Calculated properties

Formula & Case & Theory & Remark & ¹⁷O quadrupole coupling C_Q (eQV_zz/h) [MHz] \\
\hline
amorphous InGaZnO4 & O atom (bonded to 1 In, 1 Ga and 1 Zn; 3.97 Å from the defect) at interstitial H (charge -1; as H on metal; nearest metals In at 1.8 Å, In at 2.0 Å, Ga at 2.7 Å, Zn at 2.7 Å and Zn at 3.0 Å) & HSE06 on r2SCAN geometries & such values missed their lab check; a learned potential made the glass; usually not the lowest form at this charge; includes a lasting rearrangement of the glass & 4.56 \\